According to DFT (r2SCAN), a Zn atom (bonded to 4 O; 2.95 Å from the defect) at an O vacancy holding one H (charge +1; as H on metal; the missing O was bonded to 1 In, 1 Ga and 1 Zn; nearest metals Ga at 1.8 Å, Zn at 2.1 Å, In at 2.4 Å, Zn at 3.0 Å and Ga at 3.5 Å) in amorphous InGaZnO₄ (remark: such values missed their lab check; a learned potential made the glass; includes a lasting rearrangement of the glass) has a ⁶⁷Zn quadrupole coupling constant (C_Q) of 17.5 MHz and an electric field gradient asymmetry parameter of 0.62. At the HSE06 on r²SCAN geometries level, a Zn atom (bonded to 4 O; 2.36 Å from the defect) at interstitial H (charge -1; as a hydroxyl; nearest metals Zn at 2.4 Å, Zn at 2.4 Å, Ga at 3.1 Å, In at 3.4 Å and Ga at 3.4 Å) in amorphous In-Ga-Zn oxide (In:Ga:Zn = 1:1:4) (remark: such values missed their lab check; a learned potential made the glass; metals trap two of the electrons, and in HSE06 such forms are almost never as stable as charge +1) shows a ⁶⁷Zn quadrupole coupling constant (C_Q) of 25.0 MHz.